When an O atom (bonded to 2 Ga and 1 Zn at 1.83 to 2.07 Å) in low-density amorphous InGaZnO4 (4.75 g/cm³) (no defects, quench #5) is calculated with r²SCAN (remark: such values missed their lab check; a learned potential made the glass; the sign means little, as η is near 1), the C_Q(¹⁷O) is -5.21 MHz and the electric-field-gradient (EFG) asymmetry η is 0.94.